Within PBE, a SrPbZrTiO6(100) slab [I-4] (film thickness 11.4 Å) is found to have a conduction band minimum below the vacuum level of 3.28 eV.